Computed values

Calculations on Si–O scission (cluster: Si(CH$_{3}$)$_{2}$(OH)-OH, model for: low-k OSG, etchant: aq. HF$_{2}$⁻) (microsolvated by 3 extra waters, 1 mol/L etchant, associative route) with r2SCAN-D4/SMD//B3LYP-D4 (remark: this method missed its lab check) yield a Gibbs free energy of activation ΔG‡ at 25 °C for the greatest climb from the reactants or any previously reached minimum of 62.4 kJ mol⁻¹ and a log10(k$_{Eyring}$/s⁻¹) per bond at 25 °C with 1 mol/L etchant of 1.9.

Calculations on antipolar orthorhombic HfO$_{2}$ (space group Pbca) in which scandium substitutes for 6.25% of the cations and fluorine for 3.12% of the anions (zero stress, one Hf$_{30}$Sc$_{2}$O$_{62}$F$_{2}$ special quasirandom structure (SQS)) with DFT (LDA) (remark: not checked against measurements) yield a calculated electronic band gap (counting any defect levels) of 4.2 eV.

With ωB97M-V/SMD//B3LYP-D4 with no outer waters, we obtain for Cu(C$_{2}$H$_{8}$N$_{2}$)(H$_{2}$O)⁺ (aq) (distorted trigonal planar, singlet, ligand bound by 2 amine N; ligand, in any protonation state: ethylenediamine) a lowest Wiberg bond order from Cu to the ligand's amine N of 0.16, a highest Wiberg bond order from Cu to the ligand's amine N of 0.17 and a Wiberg bond index (WBI) of the Cu–water bond of 0.16.

Calculations on octafluorocyclobutane adsorbed on 4H-SiC(0001), with one OH on each top Si atom (coverage 1.02 per nm², intact) with rev-vdW-DF2//r2SCAN+rVV10 (remark: not checked against measurements; an idealized termination) yield an adsorbate binding energy E$_{b}$ (more negative = stronger binding) of -0.26 eV.

Calculations on a periodic stack of TiO$_{2}$ and HfO$_{2}$ (110) layers sharing one rutile lattice ((m, n) = (1, 3) cation planes, stress σ = 0, SG Pm) with r2SCAN+rVV10 (remark: not checked against measurements) yield a relative contribution of O orbitals to the VB edge of 0.99, a normalised weight w_Ti at the conduction band edge of 0.90 and a normalised weight w_O at the conduction band edge of 0.08.

Calculations on the Li-Ge pair ($\mathrm{Li_{Ga}}$–$\mathrm{Ge_{Ga}}$) in wurtzite gallium nitride (charge -1, Cs symmetry, local vibrational mode: the 2nd highest of 8, mostly of atoms other than the defect's Li) with RPBE at r2SCAN's lattice (remark: may lie within the host's longitudinal optical band) yield a harmonic wavenumber ν̃ of 737 cm^-1.

Calculations on the isolated neutral P–Zr diatomic system (state: lowest found, energy reference: free atoms) with scalar-relativistic ωB97M-V (remark: not checked against measurements) yield an interaction potential at an internuclear distance of 0.2 Å of 10992.8 eV, an interaction potential at an internuclear distance of 0.25 Å of 6735.8 eV, an interaction potential at an internuclear distance of 0.3 Å of 4395.0 eV, an interaction potential at an internuclear distance of 0.35 Å of 3036.2 eV, an interaction potential at an internuclear distance of 0.4 Å of 2191.6 eV and an interaction potential at an internuclear distance of 0.45 Å of 1598.3 eV.

Calculations on Zn on Si's site in zinc-blende SiGe in F-43m (an ordered alloy, in its lowest form at each charge) with DFT-HSE06 (remark: not checked against measurements) yield a (0/−1) level relative to the valence band maximum of 0.14 eV, a pressure coefficient of the (0/-1) transition level relative to the valence band maximum of -3 meV/GPa and a pressure coefficient of E$_{C}$ − ε(0/-1) of -15 meV/GPa.

Calculations on SiCl$_{2}$F$_{2}$_ads → SiCl$_{2}$F_ads + F_ads on silicon-terminated TaSi$_{2}$(10$\bar{1}$2) with harmonic transition-state theory on optB88-vdW//rev-vdW-DF2 (remark: the same calculation in rev-vdW-DF2 missed its lab check on barriers; the saddle is mainly another motion than the bond's breaking) yield a log10 of the forward rate coefficient in s⁻¹ at 200 °C of 4.5, a log10 of the forward rate coefficient in s⁻¹ at 300 °C of 5.8, a log10 of the forward rate coefficient in s⁻¹ at 400 °C of 6.7, a lg(k$_{rev}$/s⁻¹) at 300 °C, site-normalised, unit coverages of 2.7 and a log10 of the reaction probability per incident gas molecule at 300 °C of -6.9.

With HSE06 on r2SCAN geometries, we obtain for an O atom (bonded to 3 In and 1 Zn; 2.91 Å from the defect) at an O vacancy (charge 0; the missing O was bonded to 2 In and 2 Zn; nearest metals Zn at 2.1 Å, In at 2.3 Å, Zn at 2.3 Å, In at 2.5 Å and Zn at 2.9 Å) in amorphous mixed oxide of indium, gallium and zinc in the atomic proportions 5:1:6 (remark: such values missed their lab check; a learned potential made the glass; it may ionize in a larger cell) a ¹⁷O NMR quadrupolar coupling parameter C_Q of 2.03 MHz.

With r2SCAN + Boltzmann transport, we obtain for thin IrO$_{2}$ layer, melted and quenched, on top of an fcc-Ir(100) surface (surface cell of 118 Å², layer of 43 atoms/nm², ensemble average over 2 samples) (remark: this method missed its lab check; a learned potential made the layer) a surface diffuseness 1 − p (0 = fully specular) of 0.907 and a surface-scattering contribution to the resistivity–thickness product per surface, thick-film limit of 6.72 μΩ cm nm.

Calculations on an O atom (bonded to 3 In at 2.04 to 2.13 Å) in amorphous mixed oxide of indium, gallium and zinc in the atomic proportions 2:2:1 (melt-quench model no. 4, without defects) with DFT-r2SCAN (remark: such values missed their lab check; a learned potential made the glass) yield a ¹⁷O NMR quadrupolar coupling parameter C_Q of 3.88 MHz and a quadrupolar asymmetry parameter η$_{Q}$ of 0.81.

With binary-encounter-Bethe (BEB) theory on Hartree-Fock orbitals with an ωB97M-V threshold, we obtain for gaseous CdS (name: cadmium monosulfide) (remark: not checked against measurements) a total ionisation cross section σ$_{ion}$ for 10 eV electrons of 1.21 Å², a total ionisation cross section σ$_{ion}$ for 12 eV electrons of 2.74 Å², a total ionisation cross section σ$_{ion}$ for 15 eV electrons of 4.56 Å², a total ionisation cross section σ$_{ion}$ for 20 eV electrons of 6.50 Å², a total ionisation cross section σ$_{ion}$ for 30 eV electrons of 8.69 Å² and a total ionisation cross section σ$_{ion}$ for 50 eV electrons of 9.93 Å².

With r2SCAN+rVV10, we obtain for a (111)-oriented rock-salt MgO/BeO superlattice (alternating 4 and 2 cation planes, zero stress) (remark: not checked against measurements; the rock-salt cell is partly reconstructed) an energy ΔE relative to a phase-separated mixture of 0.667 MgO (B1) and 0.333 BeO (B4) of 241.1 meV per formula unit.

With DD-PBE0 on HSE06 geometries, we obtain for Ag substituting for Ga in IGZO in P2/m (Ga and Zn ordered in rows, charge -1, spin 1/2, about Cs symmetry, nucleus: Ag with 5 O at 2.09 to 2.23 Å, part of the defect and with the most spin) (remark: transition-metal guests' couplings missed their lab check; the orbital term is left out, and may be large) a Fermi contact term a for ¹⁰⁷Ag of 88.4 MHz and an anisotropic ¹⁰⁷Ag hyperfine constant b (A$_{∥}$ = a + 2b) of -36.3 MHz.

Calculations on the elementary step SiClF$_{2}$* + * → SiClF* + F* on C54-TiSi$_{2}$(111) with Si termination with harmonic transition-state theory on optB88-vdW//rev-vdW-DF2 (remark: the same calculation in rev-vdW-DF2 missed its lab check on barriers) yield a log10 of the forward rate coefficient in s⁻¹ at 200 °C of 7.7, a log10 of the forward rate coefficient in s⁻¹ at 300 °C of 8.5, a log10 of the forward rate coefficient in s⁻¹ at 400 °C of 9.1 and a lg(k$_{rev}$/s⁻¹) at 300 °C, site-normalised, unit coverages of 11.8.